Calculated properties

Task: estimate the DFT-PBEsol result for orthorhombic AgCuSn2 intermetallic [Pmm2].
Answer: volume per atom 20.8 Å^3/atom